Simulation summary

formula  symmetry  theory  states at the Fermi level [per eV per atom]
Mg₈Sn₂Si  C2/m  r2SCAN  0.29
W₂CrRh₉  P4/mmm  r2SCAN  0.72
NaRu2P2  I4/mmm  r2SCAN  0.47
Ni2PdPt  Pmmm  r2SCAN  1.20
Mg₅In₄  P6₃/mcm  r2SCAN  0.37
MgZn4Ga  F-43m  r2SCAN  0.29
CoRhS₄  P2₁/c  r2SCAN  0.23
Pt₈Ga₂Si  C2/m  r2SCAN  0.40
LaMg₃  Fm3̄m  r2SCAN  0.47
Ag₂CuGeTe₄  I4̄  r2SCAN+rVV10  0.59
LaMn2Rh3  P6/mmm  r2SCAN  0.61
Sn4AsTe2S  P2/m  r2SCAN+rVV10  0.33